formula & case & functional & remark & Bader charge of He [e] & largest displacement of an atom of the glass [Å] & strain energy of the glass [eV] \\
\hline
amorphous Y$_2$Si$_2$O$_7$ network & one He atom, static, min.-energy site, 1 cell, d(center–nearest atom) = 2.51 Å in pristine glass, min. contact d(He···O) = 2.54 Å & r²SCAN+rVV10 & a learned potential made the glass & -0.02 & 0.03 & 0.00 \\